According to HSE06 on r2SCAN+rVV10 geometries, a vacuum-separated Hf0.5Zr0.5O2 (001) slab containing 6 cation planes and constructed from the non-centrosymmetric orthorhombic structure (space group Pca2_1) (polar axis c, Hf and Zr in alternate planes, with 1 × (O²⁻ added on the positive face and O²⁻ taken off on the negative face) per 26 Å² cell, faces named by its polarization as cut) (remark: not checked against measurements; the film left that phase as it relaxed, and what it became depends on the search) has an excess energy per surface area (mean of both faces, relative to the crystal) of 1.309 J/m², an energy relative to the bulk monoclinic (P21/c) phase of 427.2 meV per cation and a vacuum level at the polarization's positive face minus that at its negative face of 0.00 eV.
According to LDA on r2SCAN+rVV10 geometries, a (111) slab in vacuum with 2 cation layers cleaved from bulk cubic HfO2 (space group P-43m) (bare surfaces) (remark: not checked against measurements; the film left that phase as it relaxed, and what it became depends on the search) has an excess energy per surface area (mean of both faces, relative to the crystal) of 1.361 J/m², an energy relative to the bulk monoclinic (P21/c) phase of 1070.5 meV per cation and a magnitude of the difference between its faces' vacuum levels of 0.00 eV.
At the r2SCAN on r2SCAN+rVV10 geometries level, a vacuum-separated ZrO2 (-101) slab containing 3 cation layers and constructed from the monoclinic structure (space group P21/c) (bare surfaces) (remark: not checked against measurements; the film left that phase as it relaxed, and what it became depends on the search) shows an excess energy per surface area (mean of both faces, relative to the crystal) of 1.293 J/m², an energy relative to the bulk monoclinic (P21/c) phase of 951.8 meV per cation and a magnitude of the difference between its faces' vacuum levels of 0.00 eV.